Relaxed structures from a DFT study of interstitial Cu at the Ga core of the Frank partial of vacancy type in GaAs (F-43m)

They can include metastable forms and reference structures, such as a clean host or a free molecule. Learned potentials proposed many of the starting structures, and made any amorphous part.

The defect in the dipole's cell (As308CuGa308, charge +3), relaxed in r2SCAN:
617
Lattice="21.3215 -21.2769 -1.8854 20.0624 21.2769 1.9412 0 0 16.0337" pbc="T T T"
Ga 26.29 -11.041 0.028
As 26.294 -8.58 0.034
Ga 28.543 -7.621 0.004
As 33.074 -7.461 0.035
Ga 7.863 -6.635 0.044
As 28.528 -5.203 0.015
Ga 24.007 -4.54 0.043
As 7.913 -4.168 0.032
Ga 30.589 -3.91 0.018
As 35.291 -3.743 0.049
Ga 10.276 -3.616 -0.031
Ga 3.354 -2.953 0.03
As 24.073 -2.106 0.032
Ga 26.33 -1.232 0.016
As 3.497 -0.469 0.043
As 37.72 -0.357 0.049
As 19.112 -18.342 0.093
Ga 21.5 -17.579 0.095
As 21.586 -15.117 0.074
Ga 23.943 -14.339 0.06
Ga 16.952 -14.105 0.079
As 23.972 -11.874 0.052
As 17.001 -11.639 0.073
Ga 19.351 -10.953 0.068
Ga 12.434 -10.402 0.079
As 19.379 -8.502 0.066
As 12.444 -7.946 0.091
Ga 21.703 -7.758 0.055
Ga 14.817 -7.391 0.062
Ga 35.28 -6.271 0.051
As 21.708 -5.313 0.057
As 14.844 -4.958 0.063
Ga 17.193 -4.33 0.069
Ga 37.65 -2.853 0.055
As 17.239 -1.908 0.089
Ga 19.555 -1.172 0.066
Ga 12.698 -0.599 0.091
Ga 14.955 2.115 0.217
As 12.602 1.732 0.862
Ga 9.47 7.567 1.788
As 7.359 6.184 1.939
As 14.095 7.654 1.923
As 9.533 10.027 1.874
As 16.31 11.025 1.949
Ga 11.687 11.325 1.915
Ga 27.458 -14.291 2.034
As 27.474 -11.788 2.041
Ga 29.686 -10.629 2.013
As 29.763 -8.162 2.031
Ga 25.155 -7.761 2.04
Ga 31.892 -6.791 2.04
As 25.161 -5.303 2.043
Ga 27.439 -4.407 2.025
As 31.894 -4.264 2.039
As 4.505 -3.831 2.032
Ga 6.892 -3.163 2.034
Ga 34.071 -2.954 2.047
As 27.608 -1.944 2.028
Ga 22.979 -1.244 2.047
As 7.171 -0.651 2.023
Cu 29.534 -0.562 2.041
As 34.101 -0.323 2.042
Ga 4.812 0.319 2.021
Ga 31.955 0.988 2.032
As 22.981 1.183 2.044
Ga 25.288 1.958 2.031
As 4.969 2.82 2.011
As 32.154 3.476 2.022
Ga 7.374 3.608 2.018
Ga 34.55 4.03 2.025
As 25.295 4.366 2.021
As 18.537 4.524 2.044
Ga 27.639 4.939 2.018
Ga 20.824 5.309 2.025
As 34.652 6.517 2.015
As 27.721 7.371 2.003
As 20.844 7.747 1.992
Ga 30.105 7.867 2.008
Ga 23.158 8.489 1.995
Ga 16.339 8.584 1.962
As 30.123 10.325 2
As 23.186 10.93 1.981
Ga 25.525 11.614 1.987
Ga 18.614 11.869 1.963
As 25.561 14.058 1.977
As 18.639 14.324 1.955
Ga 20.978 15.109 1.965
As 21.046 17.567 1.959
As 22.683 -18.406 2.104
Ga 17.949 -17.489 2.095
As 25.119 -15.148 2.068
As 18.067 -15.011 2.083
Ga 20.431 -14.278 2.079
As 20.483 -11.814 2.071
As 13.546 -11.337 2.073
Ga 22.821 -11.045 2.057
Ga 15.904 -10.72 2.076
As 22.845 -8.585 2.056
As 15.921 -8.268 2.077
As 8.958 -7.561 2.055
Ga 18.273 -7.626 2.071
Ga 11.31 -6.959 2.066
As 18.291 -5.188 2.074
As 11.324 -4.476 2.071
Ga 20.608 -4.456 2.061
Ga 13.734 -4.114 2.069
As 20.676 -2.018 2.062
As 13.7 -1.718 2.075
Ga 16.078 -1.076 2.082
Ga 38.959 0.456 2.053
As 16.255 1.317 2.094
Ga 18.522 2.095 2.062
Ga 13.992 5.26 2.127
As 11.568 4.746 2.536
As 12.745 1.501 3.385
As 10.851 6.88 3.663
Ga 12.9 8.273 3.905
As 12.896 10.706 3.924
As 15.153 14.246 3.944
As 17.508 17.598 3.949
As 19.973 20.877 3.95
Ga 26.276 -11.041 4.044
As 26.285 -8.577 4.047
As 12.447 -7.935 4.047
Ga 28.518 -7.586 4.026
As 33.079 -7.474 4.041
As 28.515 -5.18 4.044
Ga 24.011 -4.541 4.048
Ga 3.354 -2.956 4.028
As 3.503 -0.474 4.001
Ga 1.165 0.398 3.997
Ga 35.38 0.522 4.043
As 26.38 1.146 4.048
Ga 21.856 2.023 4.049
Ga 15.039 2.114 4.028
As 8.553 2.613 4.045
As 35.624 3.05 4.034
Ga 3.751 3.652 3.996
As 28.726 4.128 4.042
As 21.911 4.457 4.037
Ga 31.116 4.478 4.039
Ga 24.218 5.201 4.041
Ga 17.432 5.349 4.046
As 31.21 6.937 4.017
Ga 33.58 7.479 4.022
As 24.269 7.63 3.999
As 17.439 7.781 3.987
Ga 26.61 8.287 3.986
Ga 19.735 8.592 3.997
As 26.64 10.719 3.985
As 19.749 11.038 3.975
Ga 29.017 11.256 4
Ga 15.134 11.768 3.951
Ga 22.074 11.804 3.982
As 22.12 14.258 3.972
Ga 24.472 14.975 3.983
Ga 17.47 15.129 3.956
Ga 19.876 18.401 3.958
As 19.112 -18.343 4.104
Ga 21.5 -17.583 4.108
As 21.584 -15.119 4.087
Ga 23.94 -14.343 4.075
Ga 16.953 -14.107 4.085
As 23.963 -11.877 4.065
As 17.003 -11.641 4.078
Ga 19.353 -10.953 4.075
Ga 12.441 -10.39 4.062
As 19.381 -8.502 4.073
Ga 21.706 -7.759 4.061
Ga 14.816 -7.372 4.086
Ga 7.856 -6.631 4.059
Ga 35.281 -6.273 4.057
As 21.711 -5.314 4.061
As 14.836 -4.933 4.096
Ga 17.19 -4.327 4.08
As 7.898 -4.161 4.063
Ga 30.588 -3.907 4.057
As 35.29 -3.743 4.051
Ga 37.648 -2.852 4.064
As 24.075 -2.108 4.059
As 17.24 -1.905 4.069
Ga 19.555 -1.166 4.058
Ga 26.334 -1.238 4.051
Ga 12.702 -0.784 4.135
As 37.718 -0.355 4.055
Ga 8.243 0.113 4.147
As 30.527 0.537 4.06
As 19.558 1.265 4.093
As 15.17 4.508 4.089
Ga 10.266 -3.64 4.177
Ga 11.023 3.091 4.249
Ga 29.639 -1.72 4.343
As 10.349 -1.222 4.814
Ga 28.576 1.848 4.817
Ga 9.555 7.319 5.784
As 9.6 9.871 5.831
As 7.346 6.146 5.901
As 13.995 7.524 5.94
Ga 11.686 11.302 5.923
Ga 27.493 -14.314 6.047
As 27.488 -11.806 6.036
Ga 29.714 -10.676 5.955
As 29.774 -8.196 6.005
Ga 31.901 -6.817 6.047
Ga 27.404 -4.388 6.046
As 4.469 -3.846 6.041
As 27.712 -1.95 6.049
As 34.144 -0.346 6.049
Ga 4.664 0.34 6.031
Ga 25.213 1.924 6.038
As 4.952 2.821 6
As 32.161 3.426 6.032
Ga 7.373 3.599 6.016
Ga 34.543 4.026 6.037
As 25.338 4.352 6.029
Ga 27.668 5.076 6.025
Ga 20.807 5.299 6.041
As 34.653 6.513 6.028
As 27.709 7.471 6.011
As 20.856 7.739 5.998
Ga 30.109 7.887 6.015
Ga 16.251 8.516 5.98
Ga 23.167 8.491 6.001
As 30.131 10.341 6.007
As 23.187 10.929 5.988
As 16.284 10.979 5.962
Ga 25.531 11.594 5.995
Ga 18.592 11.846 5.974
As 25.56 14.044 5.99
As 18.629 14.308 5.964
Ga 20.97 15.1 5.972
As 21.044 17.561 5.963
As 22.694 -18.405 6.116
Ga 17.945 -17.489 6.104
As 25.137 -15.149 6.076
As 18.064 -15.009 6.092
Ga 20.426 -14.278 6.088
As 20.479 -11.814 6.08
As 13.538 -11.312 6.08
Ga 22.815 -11.046 6.068
Ga 15.905 -10.731 6.082
As 22.84 -8.587 6.066
As 15.923 -8.284 6.079
Ga 25.149 -7.766 6.051
As 8.972 -7.568 6.062
Ga 18.272 -7.63 6.078
Ga 11.359 -7.089 6.079
As 25.148 -5.314 6.052
As 18.29 -5.193 6.08
As 11.408 -4.662 6.085
Ga 20.607 -4.461 6.066
As 31.916 -4.303 6.061
Ga 13.744 -4.008 6.102
Ga 6.834 -3.163 6.064
Ga 34.085 -2.972 6.06
As 20.651 -2.026 6.073
As 13.853 -1.565 6.14
Ga 22.959 -1.253 6.06
Ga 16.202 -1.033 6.09
As 6.923 -0.635 6.084
Ga 38.967 0.454 6.062
Ga 31.991 0.897 6.097
As 22.937 1.174 6.053
As 16.053 1.371 6.134
Ga 18.385 2.11 6.08
As 18.507 4.537 6.071
Ga 13.897 5.074 6.075
As 12.1 3.443 6.384
As 10.379 -1.188 7.343
Ga 28.613 1.843 7.288
As 10.703 6.864 7.843
Ga 12.829 8.198 7.936
As 12.876 10.661 7.935
Ga 26.288 -11.045 8.044
As 26.29 -8.586 8.05
Ga 28.538 -7.625 8.023
As 28.512 -5.212 8.037
As 7.913 -4.168 8.049
Ga 30.563 -3.9 8.046
Ga 10.275 -3.616 7.986
Ga 3.354 -2.953 8.047
Ga 8.331 0.209 7.964
Ga 1.163 0.399 8.036
As 30.526 0.502 8.045
As 26.396 1.176 8.037
As 8.582 2.823 8.045
As 35.624 3.047 8.042
Ga 3.771 3.652 8.005
As 28.736 4.139 8.011
As 21.919 4.457 8.041
Ga 31.128 4.488 8.025
Ga 24.222 5.204 8.013
As 31.213 6.946 8.019
Ga 33.579 7.497 8.026
As 24.267 7.632 8.011
As 17.448 7.781 7.981
Ga 26.609 8.285 8.032
Ga 19.741 8.59 7.991
As 26.637 10.716 8.012
As 19.749 11.035 7.98
Ga 29.012 11.254 8.01
Ga 15.112 11.753 7.957
Ga 22.073 11.8 7.988
As 15.146 14.24 7.953
As 22.111 14.252 7.98
Ga 24.459 14.964 7.987
Ga 17.466 15.127 7.963
As 17.508 17.599 7.957
Ga 19.882 18.404 7.965
As 19.997 20.881 7.957
As 19.11 -18.342 8.11
Ga 21.498 -17.58 8.111
As 21.586 -15.118 8.091
Ga 23.942 -14.34 8.077
Ga 16.955 -14.101 8.096
As 23.97 -11.877 8.068
As 17.004 -11.635 8.09
Ga 19.354 -10.95 8.084
Ga 12.435 -10.4 8.096
As 19.381 -8.499 8.083
As 12.445 -7.945 8.108
Ga 21.706 -7.756 8.071
As 33.08 -7.471 8.057
Ga 14.818 -7.39 8.079
Ga 7.864 -6.635 8.061
Ga 35.281 -6.27 8.07
As 21.71 -5.309 8.071
As 14.845 -4.957 8.08
Ga 24.012 -4.544 8.058
Ga 17.194 -4.329 8.087
As 35.291 -3.741 8.073
Ga 37.648 -2.853 8.074
As 24.105 -2.108 8.054
As 17.239 -1.908 8.109
Ga 29.55 -1.709 8.095
Ga 19.555 -1.171 8.088
Ga 26.359 -1.198 8.065
Ga 12.697 -0.598 8.108
As 3.497 -0.469 8.059
As 37.716 -0.356 8.067
Ga 35.373 0.517 8.068
As 19.563 1.26 8.054
Ga 21.858 2.023 8.056
As 15.112 4.521 8.119
Ga 17.387 5.352 8.079
Ga 14.954 2.116 8.233
Ga 10.717 4.358 8.159
As 12.601 1.733 8.88
Ga 9.47 7.566 9.805
As 14.095 7.653 9.938
As 9.532 10.025 9.892
Ga 11.688 11.317 9.933
Ga 29.685 -10.631 10.03
As 29.761 -8.165 10.048
Ga 27.409 -4.403 10.041
As 4.505 -3.831 10.049
As 27.728 -1.965 10.047
As 7.171 -0.651 10.04
Ga 4.812 0.319 10.038
Ga 31.891 1.002 10.047
Ga 25.284 1.971 10.047
As 4.969 2.82 10.027
As 32.164 3.483 10.039
Ga 7.373 3.608 10.034
Ga 34.552 4.037 10.042
As 25.298 4.376 10.038
Ga 27.646 4.939 10.035
Ga 20.823 5.311 10.042
As 7.359 6.184 9.955
As 34.657 6.522 10.032
As 27.724 7.372 10.02
As 20.844 7.749 10.009
Ga 30.107 7.871 10.025
Ga 23.157 8.491 10.011
Ga 16.339 8.584 9.978
As 30.124 10.328 10.017
As 23.186 10.931 9.998
As 16.31 11.025 9.966
Ga 25.525 11.614 10.004
Ga 18.614 11.869 9.98
As 25.561 14.058 9.994
As 18.64 14.324 9.971
Ga 20.978 15.108 9.982
As 21.047 17.567 9.975
As 22.682 -18.407 10.12
Ga 17.947 -17.49 10.112
As 25.119 -15.148 10.085
As 18.067 -15.011 10.1
Ga 20.43 -14.279 10.096
Ga 27.458 -14.292 10.05
As 20.481 -11.816 10.087
As 27.473 -11.79 10.057
As 13.548 -11.333 10.09
Ga 22.818 -11.049 10.074
Ga 15.906 -10.717 10.093
As 22.841 -8.59 10.073
As 15.923 -8.266 10.094
Ga 25.151 -7.773 10.057
As 8.958 -7.561 10.073
Ga 18.275 -7.625 10.088
Ga 11.31 -6.959 10.083
Ga 31.894 -6.799 10.058
As 25.149 -5.32 10.059
As 18.294 -5.186 10.091
As 11.324 -4.476 10.088
Ga 20.612 -4.454 10.078
As 31.892 -4.281 10.057
Ga 13.734 -4.114 10.086
Ga 6.892 -3.163 10.051
Ga 34.06 -2.941 10.064
As 20.689 -2.017 10.078
As 13.698 -1.719 10.092
Ga 22.997 -1.244 10.063
Ga 16.074 -1.075 10.099
As 34.07 -0.306 10.058
Ga 38.957 0.455 10.07
As 22.984 1.184 10.061
As 16.254 1.318 10.111
Ga 18.52 2.096 10.079
As 18.535 4.526 10.061
Ga 13.992 5.26 10.143
As 11.568 4.745 10.552
As 12.745 1.501 11.402
As 10.851 6.879 11.679
Ga 12.901 8.268 11.922
As 12.899 10.7 11.941
Ga 28.513 -7.591 12.042
Ga 3.355 -2.956 12.045
Ga 29.549 -1.708 11.995
Ga 26.36 -1.204 12.036
As 3.503 -0.474 12.017
Ga 1.165 0.398 12.014
Ga 35.371 0.519 12.049
Ga 15.038 2.114 12.044
As 35.624 3.049 12.049
Ga 3.751 3.651 12.013
Ga 31.127 4.486 12.049
As 31.213 6.944 12.035
Ga 33.583 7.483 12.037
As 24.269 7.633 12.016
As 17.439 7.781 12.004
Ga 26.611 8.287 12.002
Ga 19.734 8.592 12.014
As 26.641 10.719 12.002
As 19.749 11.038 11.992
Ga 29.018 11.257 12.018
Ga 15.135 11.767 11.968
Ga 22.074 11.804 11.999
As 15.155 14.244 11.961
As 22.12 14.258 11.989
Ga 24.472 14.975 12
Ga 17.472 15.129 11.973
As 17.509 17.598 11.966
Ga 19.877 18.401 11.974
As 19.972 20.877 11.966
As 19.112 -18.343 12.12
Ga 21.5 -17.584 12.125
As 21.584 -15.12 12.104
Ga 23.939 -14.344 12.092
Ga 16.953 -14.107 12.101
As 23.962 -11.879 12.082
As 17.004 -11.641 12.095
Ga 19.354 -10.952 12.092
Ga 26.275 -11.044 12.062
Ga 12.441 -10.39 12.079
As 26.281 -8.583 12.065
As 19.382 -8.501 12.09
As 12.447 -7.935 12.064
Ga 21.708 -7.758 12.078
As 33.086 -7.485 12.052
Ga 14.816 -7.372 12.103
Ga 7.856 -6.631 12.077
Ga 35.282 -6.272 12.072
As 21.713 -5.311 12.08
As 28.498 -5.19 12.056
As 14.836 -4.933 12.112
Ga 24.016 -4.547 12.066
Ga 17.191 -4.326 12.096
As 7.898 -4.161 12.08
Ga 30.561 -3.899 12.063
As 35.291 -3.742 12.061
Ga 37.647 -2.851 12.078
As 24.105 -2.11 12.07
As 17.24 -1.905 12.083
Ga 19.555 -1.165 12.07
As 37.714 -0.355 12.071
As 30.529 0.501 12.05
As 26.395 1.171 12.056
As 19.557 1.266 12.108
Ga 21.854 2.025 12.064
As 8.553 2.613 12.062
As 28.737 4.132 12.059
As 15.169 4.508 12.106
As 21.911 4.459 12.052
Ga 24.217 5.205 12.057
Ga 17.431 5.35 12.063
Ga 10.266 -3.64 12.194
Ga 12.701 -0.784 12.151
Ga 8.243 0.113 12.164
Ga 11.022 3.09 12.266
As 10.349 -1.223 12.831
Ga 28.612 1.84 12.799
Ga 9.555 7.318 13.801
As 9.599 9.868 13.848
As 7.346 6.145 13.918
Ga 11.688 11.294 13.938
Ga 29.714 -10.677 13.971
As 29.775 -8.197 14.018
Ga 31.902 -6.817 14.047
As 31.917 -4.303 14.048
Ga 4.664 0.34 14.048
Ga 31.989 0.895 14.005
As 4.952 2.821 14.017
As 32.161 3.425 14.046
Ga 7.373 3.599 14.033
As 25.337 4.352 14.042
Ga 27.668 5.074 14.039
As 34.653 6.513 14.045
As 13.996 7.523 13.959
As 27.709 7.47 14.028
As 20.856 7.739 14.015
Ga 30.109 7.887 14.033
Ga 16.251 8.516 13.998
Ga 23.167 8.491 14.019
As 30.131 10.341 14.025
As 23.187 10.929 14.006
As 16.285 10.978 13.98
Ga 25.531 11.594 14.012
Ga 18.592 11.846 13.991
As 25.56 14.044 14.007
As 18.63 14.308 13.981
Ga 20.971 15.1 13.989
As 21.045 17.561 13.98
As 22.694 -18.406 14.133
Ga 17.947 -17.489 14.12
As 25.137 -15.149 14.093
As 18.063 -15.01 14.109
Ga 20.426 -14.279 14.105
Ga 27.493 -14.314 14.065
As 20.479 -11.815 14.097
As 27.488 -11.806 14.054
As 13.536 -11.316 14.097
Ga 22.815 -11.046 14.085
Ga 15.903 -10.733 14.099
As 22.84 -8.587 14.084
As 15.922 -8.286 14.096
Ga 25.149 -7.767 14.069
As 8.972 -7.569 14.079
Ga 18.272 -7.631 14.095
Ga 11.359 -7.089 14.096
As 25.147 -5.314 14.075
As 18.289 -5.194 14.097
As 11.408 -4.662 14.102
Ga 20.607 -4.462 14.084
Ga 27.403 -4.389 14.06
Ga 13.744 -4.009 14.118
As 4.469 -3.846 14.058
Ga 6.834 -3.163 14.081
Ga 34.087 -2.972 14.067
As 20.651 -2.026 14.08
As 27.712 -1.951 14.056
Ga 22.959 -1.253 14.065
Ga 16.202 -1.034 14.104
As 6.923 -0.635 14.101
As 34.143 -0.347 14.068
Ga 38.967 0.453 14.076
As 22.937 1.174 14.064
Ga 25.213 1.924 14.052
Ga 18.385 2.11 14.096
Ga 34.542 4.026 14.052
As 18.507 4.537 14.087
Ga 13.898 5.074 14.094
Ga 20.807 5.299 14.058
As 13.853 -1.565 14.156
As 16.052 1.371 14.15
As 12.099 3.443 14.401
Ga 28.576 1.847 15.271
As 10.379 -1.188 15.36
Ga 29.633 -1.725 15.766
As 10.703 6.864 15.861
Ga 8.331 0.209 15.981
As 30.523 0.532 16.039
As 26.38 1.151 16.045
Ga 3.771 3.652 16.022
As 28.725 4.132 16.029
Ga 31.117 4.479 16.034
Ga 24.223 5.2 16.03
As 31.21 6.939 16.036
Ga 33.576 7.493 16.042
As 24.267 7.629 16.028
As 17.448 7.78 15.999
Ga 12.829 8.197 15.954
Ga 26.608 8.284 16.048
Ga 19.741 8.589 16.008
As 12.876 10.66 15.953
As 26.637 10.715 16.028
As 19.749 11.034 15.997
Ga 29.012 11.253 16.028
Ga 15.112 11.753 15.973
Ga 22.072 11.8 16.006
As 15.146 14.239 15.968
As 22.111 14.251 15.997
Ga 24.459 14.964 16.004
Ga 17.467 15.127 15.98
As 17.509 17.599 15.972
Ga 19.882 18.404 15.982
As 19.997 20.881 15.974
Ga 1.163 0.399 16.053
Ga 35.381 0.52 16.074
As 19.564 1.259 16.069
Ga 21.86 2.021 16.071
As 8.583 2.823 16.062
As 35.624 3.047 16.057
As 15.113 4.521 16.137
As 21.919 4.455 16.056
Ga 17.388 5.351 16.096
Ga 10.717 4.359 16.177
